Simulation summary

## O vacancy close to the interface between SiO2 and 4H-SiC(1-100), 1.3 Å into the amorphous SiO2 from interface 1, at a site bonded to 2 Si
DFT-HSE06 results
remark: one site in one model
total spin magnetization in charge state +1: 1 Bohr magnetons
minimum silicon–silicon separation across the vacancy in the +1 charge state: 3.87 angstrom
maximum Hirshfeld spin moment on a single atom (Si), charge state +1: 0.61 Bohr magnetons